{"compound": "Be/Si co-doped rocksalt AlN with 4.17% Be and 4.17% Si on the cation sites", "system": "fully relaxed Al₄₄Be₂Si₂N₄₈ supercell, one special quasi-random structure", "method": "DFT-LDA", "remark": "the same calculation in r2SCAN+rVV10 missed its lab check", "energy relative to the wurtzite-type (B4) structure [meV per formula unit]": 241.9}
{"compound": "Ti-doped zinc-blende ZnO (4.17% of cation sites) with 4.17% compensating cation vacancies", "system": "fully relaxed Zn₄₄Ti₂O₄₈ supercell, one special quasi-random structure", "method": "r2SCAN+rVV10", "remark": "not checked against measurements", "energy relative to the wurtzite-type (B4) structure [meV per formula unit]": 19.7}
{"compound": "Li/P co-doped rocksalt GaN with 8.33% Li and 8.33% P on the cation sites", "system": "fully relaxed Ga₄₀Li₄P₄N₄₈ supercell, one special quasi-random structure", "method": "HSE06 on r2SCAN+rVV10 geometries", "remark": "the same calculation in r2SCAN+rVV10 missed its lab check", "energy relative to the wurtzite-type (B4) structure [meV per formula unit]": 702.4}
{"compound": "rock salt GaN with Be on 25% of the cation sites and Zr on 25% of the cation sites", "system": "stress-free, one quasi-random Ga24Be12Zr12N48 cell", "method": "r2SCAN+rVV10", "remark": "this method missed its lab check", "energy relative to the wurtzite-type (B4) structure [meV per formula unit]": 433.4}
{"compound": "Ga/Lu co-doped zinc-blende AlN (12.5% Ga and 12.5% Lu, as fractions of cation sites)", "system": "fully relaxed Al₃₆Ga₆Lu₆N₄₈ supercell, one special quasi-random structure", "method": "HSE06 on r2SCAN+rVV10 geometries", "remark": "not checked against measurements", "energy relative to the wurtzite-type (B4) structure [meV per formula unit]": 53.5}
{"compound": "(Ca, Ge) co-doped layered hexagonal GaN with 12.5% Ca and 12.5% Ge on the cation sites, layers held flat", "system": "fully relaxed Ga₃₆Ca₆Ge₆N₄₈ supercell, one special quasi-random structure", "method": "HSE06 on r2SCAN+rVV10 geometries", "remark": "not checked against measurements", "energy relative to the wurtzite-type (B4) structure [meV per formula unit]": 409.1}
{"compound": "cubic rocksalt (B1) ZnO doped with cerium on 2.08% of the cation sites, charge-balanced by vacancies on 2.08% of the cation sites", "system": "fully relaxed Zn₄₆CeO₄₈ supercell, one special quasi-random structure", "method": "DFT (PBEsol)", "remark": "the same calculation in r2SCAN+rVV10 missed its lab check", "energy relative to the wurtzite-type (B4) structure [meV per formula unit]": 193.4}
{"compound": "zinc blende Zn0.67Mg0.33O with In on 4.17% of the cation sites and compensating vacancies on 2.08% of the cation sites", "system": "stress-free, one quasi-random Zn29Mg16In2O48 cell", "method": "HSE06 on r2SCAN+rVV10 geometries", "remark": "not checked against measurements", "energy relative to the wurtzite-type (B4) structure [meV per formula unit]": 43.4}